Q: What does hybrid DFT (HSE06) give for a vacant O site with H introduced at the defect near the boundary between Si4O5N2 and (001)-oriented Si (0.6 Å into the Si from interface 2) (remark: one site in one model; a nearby site is lower; a lower state of another sort isn't counted; not checked against measurements)?
A: The binding energy (positive if bound) relative to interstitial H 5.5 Å into the Si (Fermi level at the VBM of Si) is 0.79 eV, the binding energy (positive if bound) relative to interstitial H 5.5 Å into the Si (Fermi level at mid-gap of Si) is 0.79 eV and the binding energy (positive if bound) relative to interstitial H 5.5 Å into the Si (Fermi level at the CBM of Si) is 0.82 eV.